| compound | space group | system | method | remark | result |
|---|---|---|---|---|---|
| AlCl3I* → AlCl2I* + Cl* on the Al-terminated Al3Ta(110) surface | - | - | RPBE//rev-vdW-DF2 | this method puts whole depositions too far uphill | energy of reaction with all species adsorbed separately -0.66 eV |
| vacancy-compensated Ba-doped ZrO$_2$ in the antipolar Pbca structure, 3.12% Ba on cation sites, 1.56% V_O on O sites | - | Zr$_{31}$BaO$_{63}$ SQS supercell, one configuration, matched to the polar phase's (001) plane at -2% biaxial strain, own lowest-energy orientation | HSE06 on r2SCAN+rVV10 geometries | not checked against measurements | energy of the highest filled state with respect to the polar Pca2_1 film's, with the anions as the alignment reference -0.17 eV; conduction band minimum relative to that of the polar Pca21 film (aligned at the anions) -0.21 eV |
| alpha-quartz silicon(IV) oxide | - | H interstitial (H$_\text{i}$), charge -1, C1 symmetry, local vibrational mode: the highest of 3, mainly a stretch of Si-H | RPBE at r2SCAN's lattice | - | harm. freq. 2057 cm-1 |
| cubic boron monophosphide | - | Mg dopant on a B site (MgB), 1×10²⁰ cm⁻³ of defects in the -1 charge state, neglecting phonon-carrier scattering | r2SCAN + T-matrix and Boltzmann transport | this method missed its lab check on dopants that give free carriers | mean phonon-defect scattering rate τ⁻¹ at a frequency of 1.5 THz 0.15 ns⁻¹; mean phonon-defect scattering rate τ⁻¹ at a frequency of 2 THz 0.50 ns⁻¹; mean phonon-defect scattering rate τ⁻¹ at a frequency of 3 THz 3.7 ns⁻¹; mean phonon-defect scattering rate τ⁻¹ at a frequency of 4 THz 88 ns⁻¹; mean phonon-defect scattering rate τ⁻¹ at a frequency of 6 THz 96 ns⁻¹; mean phonon-defect scattering rate τ⁻¹ at a frequency of 8 THz 160 ns⁻¹ |
| Mo self-diffusion along the Σ17 (530)[001] symmetric tilt grain boundary in bcc Mo | - | - | DFT-r2SCAN | this method missed its lab check | energy required to form a Mo vacancy 1.38 eV; Mo self-interstitial formation energy 1.52 eV |
| low-density amorphous InGaZnO$_4$ (5.53 g/cm³) | - | O atom (bonded to 3 In and 1 Zn; 3.20 Å from the defect) at an O vacancy holding two H (charge 0; as two H on metals; the missing O was bonded to 1 In, 1 Ga and 1 Zn; nearest metals Zn at 2.6 Å, In at 2.6 Å, Ga at 2.7 Å, Zn at 2.9 Å and Zn at 3.2 Å) | DFT-r2SCAN | not checked against measurements; a learned potential made the glass; with the core hole its sign may differ | O 1s XPS binding energy shift (initial-state approximation) referenced to the mean of all O sites in the defect-free film -0.53 eV; ΔE$_B$(O 1s, initial state) with respect to the same site in the defect-free cell -0.26 eV |
| amorphous Al2O3 with 7.2 OH per nm² | - | reaction W(CO)6 → W(CO)5* + CO, 1.11 nm² cell, gas at 10 Pa | transition-state theory on optB88-vdW//r2SCAN+rVV10 | r2SCAN+rVV10 missed its lab check on sticking probabilities; includes a surface proton's move; one patch of a glass that a learned potential made; other bonds change too; the slab has a lower form | log10 of the site-normalised net rate (s⁻¹) at 150 °C, parallel reactions not considered -6.1; log10 of the site-normalised net rate (s⁻¹) at 250 °C, parallel reactions not considered -5.1; log10 of the site-normalised net rate (s⁻¹) at 350 °C, parallel reactions not considered -4.3; log10 of the site-normalised net rate (s⁻¹) at 450 °C, parallel reactions not considered -3.8 |
| second transition state in the aqueous cleavage of the Sn-O bond of Sn(OH)3-OSn(OH)3 (a cluster model of SnO2) by NH2OH (by its O) | - | 3 further explicit waters, etchant at 1 mol/L, a path on which the metal first binds the new group; at this point: 2 H transfers | ωB97M-V/SMD//B3LYP-D4 | - | WBI of the Sn–O bond to the leaving group 0.38; partial charge on the central Sn from IAO population analysis 1.93 e; leaving O atom charge (IAO) -0.86 e |
| freestanding (101)-oriented tetragonal Hf$_{0.5}$Zr$_{0.5}$O$_2$ (P42/nmc) thin film with a thickness of 5 cation layers | - | indexed using lattice parameters 3.6, 3.6 and 5.2 Å, Hf planes alternating with Zr planes, 1 additional peroxidic O per 45 Å² on each of the two surfaces | r2SCAN+rVV10 | not checked against measurements; the k-mesh can miss a band edge | depth of the bulk conduction band minimum below the mean vacuum level of the two faces 3.42 eV |
| clean TiN(100) | - | O atom (bonded to C, and to Ti of the surface; O-C 1.23 Å, O-surface Ti 2.13 Å) of intact adsorbed tricarbonyl(1,3-cyclohexadiene)ruthenium, surface concentration Γ = 0.86 nm⁻² | PBEsol ΔSCF on r2SCAN+rVV10 geometries | its lab check passed, but had no case like this | O 1s core-level binding energy (CLBE, Fermi-level reference, aligned to one measured peak) 531.99 eV |
| decomposition of chemisorbed or physisorbed C$_2$H$_4$ to surface-bound CH$_2$CH and H on Co/Si-terminated CoSi$_2$(110) | - | - | RPBE//rev-vdW-DF2 | - | E$_{TS}$ − E$_{IS}$, with the adsorbed reactant as initial state 1.29 eV; E$_a$,app (from the gas-phase reactant) 0.44 eV |
| a-InGaO (In:Ga = 1:2) | - | Ga atom (bonded to 4 O; 3.35 Å from the defect) at interstitial H (charge -1; as H on metal; nearest metals Ga at 1.8 Å, In at 1.9 Å, In at 2.7 Å, Ga at 2.9 Å and Ga at 3.4 Å) | LAK on r2SCAN geometries | such values missed their lab check; a learned potential made the glass; usually not the lowest form at this charge | ⁷¹Ga QCC (C_Q) -12.4 MHz |
| free pair of neutral argon and lutetium atoms | - | lowest electronic state found, head-on collision, vs. center-of-mass energy | scalar-relativistic PBE0 | not checked against measurements | distance of closest approach r$_0$ at E = 1 eV 2.401 Å; distance of closest approach r$_0$ at E = 3 eV 2.054 Å; distance of closest approach r$_0$ at E = 10 eV 1.709 Å; distance of closest approach r$_0$ at E = 30 eV 1.402 Å; distance of closest approach r$_0$ at E = 100 eV 1.081 Å; distance of closest approach r$_0$ at E = 300 eV 0.827 Å |
| molybdenum borosilicide T2 phase | - | at the r2SCAN equilibrium geometry | PBEsol + Boltzmann transport with a constant mean free path | the same calculation in r2SCAN missed its lab check | ordinary R$_H$ (B ∥ a, B → 0, 295 K) -0.555 ×10⁻¹⁰ m³/C; ordinary part of the weak-field Hall coefficient at 295 K for H//c (R$_H$ < 0 if electron-like) -0.491 ×10⁻¹⁰ m³/C; ordinary ⟨R$_H$⟩ (295 K, B → 0, orientation average) -0.533 ×10⁻¹⁰ m³/C |
| bare Pt(111) | - | reaction Mo(PhEt)2 → C16H19Mo* + H* (by C-H scission; Mo(PhEt)2 = bis(ethylbenzene)molybdenum), 1.07 nm² cell, gas at 10 Pa | transition-state theory on optB88-vdW//r2SCAN+rVV10 | r2SCAN+rVV10 missed its lab check on sticking probabilities; a structure isn't fully relaxed; assumes that the H is carried off; crowded by its periodic images; its electronic state is in doubt; the adsorbed molecule has a nearly broken bond; with estimated vibrations | log10 of the site-normalised net rate (s⁻¹) at 150 °C, parallel reactions not considered 1.5; log10 of the site-normalised net rate (s⁻¹) at 250 °C, parallel reactions not considered 3.8; log10 of the site-normalised net rate (s⁻¹) at 350 °C, parallel reactions not considered 4.1; log10 of the site-normalised net rate (s⁻¹) at 450 °C, parallel reactions not considered 4.0 |
| aqueous Ge(OH)$_2$F-OGe(OH)$_3$ + F⁻ reaction (Ge–O cleavage, GeO$_2$ cluster model) | - | associative attack at 1 molar etchant, with 3 more water molecules included explicitly | PBE0-D3(BJ)/SMD//B3LYP-D4 | this method missed its lab check; the change with temperature is unreliable | per-bond log10 TST rate (rate in s⁻¹) for 1 M etchant at T = 80 °C 4.8 |
| the gas-phase dissociation BH(NHMe)2 → BH(NHMe) + NHMe | - | - | r2SCAN-D4//ωB97X-D3(BJ) | not checked against measurements | bond cleavage energy at 0 K 4.89 eV |
| hydroxylated monoclinic HfO$_2$($\bar{1}$11) surface (2.3 terminal OH/nm², 2.3 bridging OH/nm²) | - | surface O atom (bonded to 3 Hf, and to Hf of the adsorbate; 1.3 Å below the adsorbate-free surface's top heavy atom) beside the adsorbed product of the step O-H* + Hf(OMe)4 → O-Hf(OMe)3* + MeOH, surface concentration Γ = 0.76 nm⁻² | r2SCAN ΔSCF on r2SCAN+rVV10 geometries | its lab check passed, but had no case like this; the product may have lower forms | O 1s core-electron binding energy (CEBE) from the adsorbate-free substrate's vacuum level on a scale anchored to one measured line 535.30 eV; O 1s chemical shift referenced to the substrate's own O 1s line 0.10 eV; initial-state part of BE(O 1s) − BE(substrate O 1s) -0.04 eV; O 1s core-level shift from the substrate line (final-state part only) 0.14 eV |
| gaseous Zn(allyl)Cl | - | name: (allyl)chlorozinc | PBE0-D3(BJ)//ωB97X-D3(BJ) | not checked against measurements | ionisation energy (vertical) 8.97 eV; first adiabatic ionization energy 8.47 eV; adiabatic electron affinity 0.53 eV; VDE of the anion 1.53 eV |
| Au | Fm-3m | free-standing 3.1 nm thick (111) film, 13 atomic layers | RPBE on rescaled r2SCAN geometries | this method missed its lab check on elements' work functions | electron work function 4.96 eV |
| gas-phase reaction Pd(hfac)2 → Pd(hfac) + hfac | - | hfac: hexafluoroacetylacetonato | PBE0-D3(BJ) | not checked against measurements; the functionals disagree widely | bond dissociation enthalpy at 298 K 339.9 kJ/mol; entropy change of the reaction at 298 K and 1 bar 251 J/(mol K) |
| atomic Si adsorbed on Si-terminated IrSi(011) (axes b < a < c) | - | - | RPBE//rev-vdW-DF2 | the same calculation in rev-vdW-DF2 missed its lab check | formation energy relative to SiH$_4$(g) and H$_2$(g) -0.52 eV |
| wurtzite gallium mononitride | P6$_3$mc | Cu dopant on a Ga site (CuGa), q = -1, spin S = 1/2 | PBEsol (partly with r2SCAN force constants) + T-matrix | not checked against measurements; the defect's scattering is probably a little low; a weak resonance can come from the cell's size; leaves out scattering by the defect's spin or reorientation; sensitive to a small gap between the defect's levels | resonance frequency for phonon scattering 1.5 THz |
| gas-phase dissociative electron attachment e⁻ + Sn(NMe2)3 → Sn(NMe2)2 + NMe2⁻ | - | - | B2GP-PLYP-D3(BJ)//ωB97X-D3(BJ) | not checked against measurements | thermodynamic threshold energy at 0 K 0.32 eV |
| diamond cubic elemental silicon | - | In-vacancy complex (VSi–InSi), net spin moment: 1 μB for charge 0, 2 μB for charge -1 | HISS | it has rearranged away from the named sites; the spin is unsure; such barriers missed their lab check, and real ones can be far lower | Marcus activation energy for electron capture by the defect in charge state 0 2.40 eV; Marcus barrier for hole capture in charge state -1 2.12 eV |
| hafnon (hafnium(IV) silicate) | - | silicon–oxygen divacancy (VSi–VO), charge -3, spin 1/2, about Cs symmetry, nucleus: Hf with 7 O at 2.12 to 2.27 Å, with the most spin | r2SCAN on HSE06 geometries | - | Voronoi atomic spin population ρ 0.452 electrons |
| β-gallia | C2/m | Zn dopant on a Ga site (ZnGa), charge 0, spin 1/2, on the Ga site with 4 O at a mean 1.84 Å, about Cs symmetry, nucleus: O with 1 Zn at 2.02 Å and 2 Ga at 2.04 to 2.05 Å, with the most spin | DFT-HSE06 | - | principal component of A(¹⁷O) with the smallest absolute value 76.4 MHz; oxygen-17 hyperfine interaction tensor eigenvalue with the middle absolute value 77.0 MHz; ¹⁷O HFC principal value A$_{ii}$ (greatest in magnitude) -310 MHz; core-polarization contribution to the ¹⁷O isotropic hyperfine coupling constant 111 MHz |
| dissociation of adsorbed CH$_3$N(C)CH$_3$ into adsorbed CH$_3$N(C)CH$_2$ and H on W(110) | - | - | harmonic transition-state theory on rev-vdW-DF2 | this method missed its lab check on barriers | log10 k$_{fwd}$ (s⁻¹) at 200 °C 6.8; log10 k$_{fwd}$ (s⁻¹) at 300 °C 7.8; log10 k$_{fwd}$ (s⁻¹) at 400 °C 8.5; log₁₀(k_−1/s⁻¹), reverse step, per site with θ = 1 for each reacting adsorbate, T = 300 °C 4.1 |
| otherwise clean Ge(001)-2×1 with one As atom as the first atom's dimer partner | - | reaction H* + H* → H2(g) (recombinative desorption) at neighbouring atoms of two dimers in one row (Ge-H and Ge-H), 2.56 nm² supercell | r2SCAN+rVV10 | - | zero-point correction to the activation barrier -0.09 eV; change in the reaction energy on including ZPE, with the products fully separated -0.14 eV |
| free pair of neutral fluorine and yttrium atoms | - | lowest-lying state found, measured from the free-atom dissociation limit | scalar-relativistic PBE0 | not checked against measurements | interatomic potential at 1 Å 47.33 eV; interatomic potential at 1.1 Å 27.33 eV; interatomic potential at 1.2 Å 14.65 eV; interatomic potential at 1.3 Å 6.355 eV; interatomic potential at 1.4 Å 0.895 eV; interatomic potential at 1.5 Å -2.620 eV |
| nickel monosilicide | Pnma | B trapped at a vacancy of Ni | PBEsol on rescaled r2SCAN geometries | not checked against measurements | log10 of the vacancy concentration per host atom required to trap 50% of the B at 100 °C -13.3; log10 of the vacancy concentration per host atom required to trap 50% of the B at 400 °C -7.5; log10 of the vacancy concentration per host atom required to trap 50% of the B at 800 °C -4.7 |
| the reaction TaBr4* → TaBr3* + Br* on N-terminated ε-TaN(10-11) | - | - | rev-vdW-DF2 | - | breaking Ta-Br bond distance at the TS 3.13 Å; magnitude of the imaginary frequency at the transition state in the rigid-slab approximation 40 cm-1; net QTAIM charge on the adsorbate in the transition state -0.66 e; zero-point energy contribution to the forward activation barrier -0.01 eV |